When a C atom (in C2H3O2; bonded to 3 H and C) of reacted acetic acid (split into C2H3O2 (on Zn) and H (on O)) on hydroxylated w-ZnO(0001) with a bridging OH coverage of 5.6 nm⁻² (θ = 0.92 nm⁻²) is calculated with PBEsol ΔSCF on r²SCAN+rVV10 geometries (remark: not checked against measurements; the slab has an unscreened polarization field; other products may be lower), the C 1s core-level shift with respect to C bound to 3 H and another C in gaseous AcOH is -2.56 eV.
When a Ga atom (bonded to 4 O; 3.18 Å from the defect) at interstitial H (charge -1; as H on metal; nearest metals Ga at 1.6 Å, In at 2.5 Å, Ga at 3.0 Å, Ga at 3.2 Å and Ga at 3.5 Å) in amorphous In-Ga oxide (In:Ga = 1:5) is calculated with r2SCAN (remark: such values missed their lab check; a learned potential made the glass; usually not the lowest form at this charge), the C_Q(⁷¹Ga) is 11.9 MHz and the asymmetry parameter η of the electric field gradient tensor is 0.77.